First-principles data

At the r²SCAN level, W₂Al₄Si (P2/m, monoclinic) shows a volume of 14.5 Å³/atom.

According to r²SCAN+rVV10, NdPd₃H₄ (C2, monoclinic) has a volume of 10.8 Å³/atom.

According to r²SCAN, InWO₃ (P1̄, triclinic) has a volume of 13.6 Å³/atom.

At the r²SCAN level, GeW₂O₆ (C2/c, monoclinic) shows a volume of 12.3 Å³/atom.

At the r²SCAN+rVV10 level, CrTeAt (I41md) shows a volume of 30.7 Å³/atom.

According to r²SCAN, SrTiC (P42/m) has a volume of 21.6 Å³/atom.

At the r²SCAN level, Ti2SiO6 (P42/mnm) shows a volume of 9.5 Å³/atom.

According to r²SCAN, HfSi₆ (Cmcm, orthorhombic) has a volume of 18.9 Å³/atom.

At the r²SCAN+rVV10 level, AlO(NO₃) (Pbca, orthorhombic) shows a volume of 10.5 Å³/atom.

At the HSE06 level, NaInSnO₄ (Pnma, orthorhombic) shows a volume of 12.4 Å³/atom.

At the rev-vdW-DF2 level, Pd3As2S6 (P-3m1) shows a volume of 20.1 Å³/atom.

At the r²SCAN+rVV10 level, Ge₅C₂F₂ (P3̄m1, trigonal) shows a volume of 15.1 Å³/atom.

At the r²SCAN level, Sr3La2Sb4 (Pnma) shows a volume of 35.2 Å³/atom.

At the r²SCAN level, In₄Si (P3̄m1, trigonal) shows a volume of 25.9 Å³/atom.

According to r²SCAN, antimony arsenide (R3̄m, rhombohedral) has a volume of 29.4 Å³/atom.

At the r²SCAN level, K3LiGe2Si2 (Pnma) shows a volume of 28.9 Å³/atom.

At the r²SCAN+rVV10 level, KPbP (P3m1, trigonal) (no spin) shows a volume of 30.8 Å³/atom.

At the r²SCAN+rVV10 level, AgCu2SbO4 (P2/c) shows a volume of 13.1 Å³/atom.

According to r²SCAN, NiPd₆Hg₅ (P4/nmm, tetragonal) has a volume of 16.7 Å³/atom.

According to r²SCAN, Mn₄Co (R3̄m, rhombohedral) has a volume of 13.3 Å³/atom.

At the r²SCAN level, CrFeAl₁₀ (P312, trigonal) shows a volume of 14.7 Å³/atom.

According to r²SCAN+rVV10, Sb₃Te₅ (P2/c, monoclinic) has a volume of 33.2 Å³/atom.

According to r²SCAN+rVV10, MgAuScSiS₄ (P1, triclinic) has a volume of 20.2 Å³/atom.

According to r²SCAN, BaZrNbSe₅ (P1, triclinic) has a volume of 27.6 Å³/atom.

According to r²SCAN+U, LiBa₂Ti₅O₁₃ (Cm, monoclinic) has a volume of 13.0 Å³/atom.

At the r²SCAN level, CaNF (P2/m) shows a volume of 15.2 Å³/atom.

According to r²SCAN, Ti3RuGa2Ge3 (Amm2) has a volume of 15.8 Å³/atom.

According to r²SCAN, Zr₃Rh₂In₃ (P6̄2m, hexagonal) has a volume of 20.0 Å³/atom.

At the r²SCAN level, CoRuSi2 (P21) shows a volume of 12.0 Å³/atom.

At the r²SCAN+rVV10 level, MnCu₄C₂S₂ (P1, triclinic) shows a volume of 14.3 Å³/atom.

At the r²SCAN level, ReCoCu2AuGe (P21/m) shows a volume of 13.7 Å³/atom.

At the r²SCAN+rVV10 level, NbFe₂ (P6₃/mmc, hexagonal) shows a volume of 13.5 Å³/atom.